Computed values

Calculations on a Lu-on-Mg substitution (site 2 of 2) in BiMgO₃ (space group R3) (1 in 8) with DFT-HSE06 yield a computed gap between filled and empty levels of 0.000 eV.